{"formula": "AlIn3NP3", "sg": "Cm", "xc": "r2SCAN+SOC", "remark": "doubtful: the gap is so narrow that the bands may be crossed or inverted", "calculated smallest direct gap [eV]": 0.101}